Formula, Space group, Case, Theory, Remark, Result
gallium(III) arsenide, "F-43m, cubic", "substitutional N on the As site at the (111) intrinsic stacking fault, charge 0, relative to its site in the bulk", r2SCAN (VASP), not checked against measurements, "site energy (0.4 Å from the fault's middle towards the anion face, in hexagonal stacking) 0.031 eV; site energy (2.9 Å from the fault's middle towards the cation face, in hexagonal stacking) 0.028 eV; site energy (3.7 Å from the fault's middle towards the anion face, in cubic stacking) 0.010 eV; site energy (10.2 Å from the fault's middle towards the anion face, in cubic stacking) 0.001 eV"
germanium, "Fd-3m, cubic", "Si substituting for Ge at the (111) coherent twin boundary, charge 0, relative to its site in the bulk", r2SCAN (VASP), not checked against measurements, "site energy (1.2 Å from the fault's middle, in hexagonal stacking) 0.010 eV; site energy (2.1 Å from the fault's middle, in cubic stacking) -0.006 eV; site energy (4.5 Å from the fault's middle, in cubic stacking) -0.002 eV; site energy (5.3 Å from the fault's middle, in cubic stacking) 0.000 eV"
silicon carbide, "P6_3mc, hexagonal", "one Si atom replacing one C atom at the (5,3)-type triple Shockley SF on (0001), 4H polytype, Zhdanov numbers counted towards the Si face, charge 0, relative to its cubic site in the bulk", PBEsol on rescaled r2SCAN geometries (VASP), not checked against measurements, "site energy (0.9 Å from the fault's middle towards the cation face, in cubic stacking) 0.006 eV; site energy (1.6 Å from the fault's middle towards the anion face, in cubic stacking) 0.040 eV"
silicon, "Fd-3m, cubic", "interstitial nickel at a coherent (111) twin boundary, charge 0, relative to its lowest site in the bulk", PBEsol on rescaled r2SCAN geometries (VASP), not checked against measurements, "site energy (0.0 Å from the fault's middle, beside 2 Si) -0.381 eV"
gallium(III) phosphide, "F-43m, cubic", "Sn substituting for P at the (111) coherent twin boundary, a rotation twin, charge -1, relative to its site in the bulk on the polar fault's lower-energy side", HSE06 on r2SCAN geometries (VASP), not checked against measurements; uncertain by about 0.005 eV from the potential step across the fault, "site energy (1.2 Å from the fault's middle towards the cation face, in hexagonal stacking) -0.026 eV; site energy (2.0 Å from the fault's middle towards the anion face, in cubic stacking) -0.006 eV"
Al, Fm-3m, "Zn on Al's site at the coherent twin boundary on (111), relative to its site in the bulk", RPBE on rescaled r2SCAN geometries (VASP), not checked against measurements, "site energy (0.0 Å from the fault's middle, in hexagonal stacking) 0.002 eV; site energy (2.3 Å from the fault's middle, in cubic stacking) 0.004 eV; site energy (4.6 Å from the fault's middle, in cubic stacking) -0.007 eV"